We ran r²SCAN on Ti3MnPd2Al3 (space group P-62m) and found that its ε_2 at 0.5 eV excluding the intraband (Drude) term is 38, its ε_2 at 0.75 eV excluding the intraband (Drude) term is 32, its ε_2 at 1 eV excluding the intraband (Drude) term is 30, its ε_2 at 1.25 eV excluding the intraband (Drude) term is 32, its ε_2 at 1.5 eV excluding the intraband (Drude) term is 28 and its ε_2 at 2 eV excluding the intraband (Drude) term is 27.